{"formula": "Rh-Sn compound Rh2Sn", "sg": "Pnma, No. 62", "xc": "revPBE", "density of states within about 0.4 eV of the Fermi level [states/eV per atom]": 0.726}
{"formula": "Mo6SbS8", "sg": "R-3", "xc": "DFT (r2SCAN)", "remark": "doubtful", "density of states within about 0.4 eV of the Fermi level [states/eV per atom]": 0.356}